At the CCSD(T) with measured sublimation enthalpies level, the reaction MoO2I2(g) + 3 CH3CH2OH(g) → Mo(s) + 3 CH3CHO(g) + 2 H2O(g) + 2 HI(g) shows a reaction enthalpy at 298 K of 1.70 eV.